First-principles data

cubic MnRuNiGe [#216] by MACE-MPA-0 (machine-learned potential) -> bulk modulus B0 203 GPa